Simulation summary

At the DFT-LDA level, NaCl-type AlN with Sc substituting 29.2% of the cations (zero external stress, random alloy modelled by one Al34Sc14N48 SQS) (remark: the same calculation in r2SCAN+rVV10 missed its lab check) shows an energy relative to the wurtzite phase of 25.5 meV per formula unit.
At the r2SCAN meta-GGA level, layered hexagonal (held flat) GaN with Li on 4.17% of the cation sites and Zr on 8.33% of the cation sites (stress-free, one quasi-random Ga42Zr4Li2N48 cell) (remark: not checked against measurements) shows an energy relative to the wurtzite phase of 371.1 meV per formula unit.
At the HSE06 on r²SCAN+rVV10 geometries level, NaCl-type Al0.67Sc0.33N with La substituting 4.17% of the cations (zero external stress, random alloy modelled by one Al30Sc16La2N48 SQS) (remark: the same calculation in r2SCAN+rVV10 missed its lab check) shows an energy relative to the wurtzite phase of 226.2 meV per formula unit.
According to DFT (PBEsol), B3-type AlN with B at 16.7% cation-site occupancy (zero external stress, random alloy modelled by one Al40B8N48 SQS) (remark: not checked against measurements) has an energy relative to the wurtzite phase of 26.8 meV per formula unit.
At the DFT (PBEsol) level, Al0.67Sc0.33N in the flat-layer P6_3/mmc-type hexagonal structure (planarity imposed), 12.5% of cation sites occupied by Gd (zero external stress, random alloy modelled by one Al26Sc16Gd6N48 SQS) (remark: not checked against measurements) shows an energy relative to the wurtzite phase of 78.1 meV per formula unit.
According to HSE06 on r²SCAN+rVV10 geometries, GaN in the flat-layer P6_3/mmc-type hexagonal structure (planarity imposed), 33.3% of cation sites occupied by Sc (zero external stress, random alloy modelled by one Ga32Sc16N48 SQS) (remark: not checked against measurements) has an energy relative to the wurtzite phase of 209.0 meV per formula unit.
According to r2SCAN meta-GGA, layered hexagonal (held flat) GaN with Sr on 8.33% of the cation sites and Zr on 8.33% of the cation sites (stress-free, one quasi-random Ga40Sr4Zr4N48 cell) (remark: not checked against measurements) has an energy relative to the wurtzite phase of 389.1 meV per formula unit.
According to DFT-LDA, zinc blende AlN doped with Si on 12.5% of cation sites, charge-compensated by cation vacancies on 4.17% of cation sites (zero external stress, random alloy modelled by one Al40Si6N48 SQS) (remark: not checked against measurements) has an energy relative to the wurtzite phase of 47.8 meV per formula unit.
According to HSE06 on r²SCAN+rVV10 geometries, layered hexagonal (held flat) AlN with Mg on 12.5% of the cation sites and Mo on 4.17% of the cation sites (stress-free, one quasi-random Al40Mg6Mo2N48 cell) (remark: not checked against measurements) has an energy relative to the wurtzite phase of 130.4 meV per formula unit.
According to r2SCAN meta-GGA, B3-type AlN with In at 25% cation-site occupancy (zero external stress, random alloy modelled by one Al36In12N48 SQS) (remark: not checked against measurements) has an energy relative to the wurtzite phase of -17.9 meV per formula unit.
According to DFT (PBEsol), B3-type AlN with Er at 25% cation-site occupancy (zero external stress, random alloy modelled by one Al36Er12N48 SQS) (remark: not checked against measurements) has an energy relative to the wurtzite phase of 104.1 meV per formula unit.
According to DFT-LDA, O-doped zinc-blende Al0.83Sc0.17N with 12.5% anion substitution and compensating cation vacancies on 4.17% of cation sites (zero external stress, random alloy modelled by one Al38Sc8N42O6 SQS) (remark: not checked against measurements) has an energy relative to the wurtzite phase of 66.6 meV per formula unit.
At the r2SCAN meta-GGA level, B3-type AlN with Sc at 16.7% cation-site occupancy (zero external stress, random alloy modelled by one Al40Sc8N48 SQS) (remark: not checked against measurements) shows an energy relative to the wurtzite phase of 43.4 meV per formula unit.
At the DFT-LDA level, NaCl-type Al0.83Sc0.17N with Gd substituting 16.7% of the cations (zero external stress, random alloy modelled by one Al32Sc8Gd8N48 SQS) (remark: the same calculation in r2SCAN+rVV10 missed its lab check) shows an energy relative to the wurtzite phase of 160.3 meV per formula unit.
At the r²SCAN+rVV10 level, rock salt AlN with Y on 8.33% of the cation sites (stress-free, one quasi-random Al44Y4N48 cell) (remark: this method missed its lab check) shows an energy relative to the wurtzite phase of 367.6 meV per formula unit.
According to HSE06 on r²SCAN+rVV10 geometries, rock salt GaN with Sc on 41.7% of the cation sites (stress-free, one quasi-random Ga28Sc20N48 cell) (remark: the same calculation in r2SCAN+rVV10 missed its lab check) has an energy relative to the wurtzite phase of 257.0 meV per formula unit.
According to DFT (PBEsol), rock salt AlN with Ti on 4.17% of the cation sites and C on 4.17% of the anion sites (stress-free, one quasi-random Al46Ti2C2N46 cell) (remark: the same calculation in r2SCAN+rVV10 missed its lab check) has an energy relative to the wurtzite phase of 188.1 meV per formula unit.
According to r2SCAN meta-GGA, Mg-Hf codoped zincblende AlN with 25% and 25% of the cations replaced, respectively (zero external stress, random alloy modelled by one Al24Mg12Hf12N48 SQS) (remark: not checked against measurements) has an energy relative to the wurtzite phase of 91.5 meV per formula unit.
According to r2SCAN meta-GGA, Ca-Hf codoped zincblende AlN with 16.7% and 16.7% of the cations replaced, respectively (zero external stress, random alloy modelled by one Al32Ca8Hf8N48 SQS) (remark: not checked against measurements) has an energy relative to the wurtzite phase of 73.8 meV per formula unit.
According to HSE06 on r²SCAN+rVV10 geometries, a rocksalt (RS) AlN supercell with 6.25 substitutional Zn atoms per 100 cation sites and 2.08 compensating vacancies per 100 N sites (zero external stress, random alloy modelled by one Al45Zn3N47 SQS) (remark: the same calculation in r2SCAN+rVV10 missed its lab check) has an energy relative to the wurtzite phase of 282.6 meV per formula unit.
According to HSE06 on r²SCAN+rVV10 geometries, NaCl-type AlN with Dy substituting 16.7% of the cations (zero external stress, random alloy modelled by one Al40Dy8N48 SQS) (remark: the same calculation in r2SCAN+rVV10 missed its lab check) has an energy relative to the wurtzite phase of 394.0 meV per formula unit.
According to HSE06 on r²SCAN+rVV10 geometries, B3-type GaN with Sc at 58.3% cation-site occupancy (zero external stress, random alloy modelled by one Sc28Ga20N48 SQS) (remark: not checked against measurements) has an energy relative to the wurtzite phase of 121.9 meV per formula unit.
At the DFT-LDA level, AlN in the flat-layer P6_3/mmc-type hexagonal structure (planarity imposed), 8.33% of cation sites occupied by Sc (zero external stress, random alloy modelled by one Al44Sc4N48 SQS) (remark: not checked against measurements) shows an energy relative to the wurtzite phase of 132.9 meV per formula unit.
At the DFT-LDA level, AlN constrained to the flat-layered hexagonal structure with Sc (33.3% of total cations) segregated to every second cation layer along [0001] (σ = 0, Al32Sc16N48 supercell) (remark: not checked against measurements) shows an energy relative to the wurtzite phase of 55.2 meV per formula unit.
At the HSE06 on r²SCAN+rVV10 geometries level, rs-ZnO with 8.33 cation% Li and 8.33 cation% In (zero external stress, random alloy modelled by one Zn40Li4In4O48 SQS) (remark: the same calculation in r2SCAN+rVV10 missed its lab check) shows an energy relative to the wurtzite phase of 168.6 meV per formula unit.
At the DFT-LDA level, Na-Ga codoped zincblende ZnO with 25% and 25% of the cations replaced, respectively (zero external stress, random alloy modelled by one Zn24Na12Ga12O48 SQS) (remark: not checked against measurements) shows an energy relative to the wurtzite phase of 27.7 meV per formula unit.
At the r2SCAN meta-GGA level, O-doped rock-salt (Fm3̄m) Al0.67Sc0.33N with 12.5% O on the anion sublattice and 4.17% charge-compensating vacancies on the cation sublattice (zero external stress, random alloy modelled by one Al30Sc16N42O6 SQS) (remark: the same calculation in r2SCAN+rVV10 missed its lab check) shows an energy relative to the wurtzite phase of 128.4 meV per formula unit.
At the HSE06 on r²SCAN+rVV10 geometries level, B3-type GaN with Y at 41.7% cation-site occupancy (zero external stress, random alloy modelled by one Ga28Y20N48 SQS) (remark: not checked against measurements) shows an energy relative to the wurtzite phase of 87.5 meV per formula unit.
According to DFT (PBEsol), zinc blende Al0.67Sc0.33N doped with Hf on 12.5% of cation sites, charge-compensated by cation vacancies on 4.17% of cation sites (zero external stress, random alloy modelled by one Al24Sc16Hf6N48 SQS) (remark: not checked against measurements) has an energy relative to the wurtzite phase of 191.0 meV per formula unit.
At the r²SCAN+rVV10 level, Ga0.75Sc0.25N in the flat-layer P6_3/mmc-type hexagonal structure (planarity imposed), 2.08% of cation sites occupied by B (zero external stress, random alloy modelled by one Ga35Sc12BN48 SQS) (remark: not checked against measurements) shows an energy relative to the wurtzite phase of 261.4 meV per formula unit.
At the r2SCAN meta-GGA level, rock salt Al0.75Sc0.25N with Zn on 8.33% of the cation sites and Si on 8.33% of the cation sites (stress-free, one quasi-random Al28Sc12Si4Zn4N48 cell) (remark: the same calculation in r2SCAN+rVV10 missed its lab check) shows an energy relative to the wurtzite phase of 296.8 meV per formula unit.
According to r2SCAN meta-GGA, Mg-Ti codoped zincblende AlN with 12.5% and 12.5% of the cations replaced, respectively (zero external stress, random alloy modelled by one Al36Mg6Ti6N48 SQS) (remark: not checked against measurements) has an energy relative to the wurtzite phase of 36.6 meV per formula unit.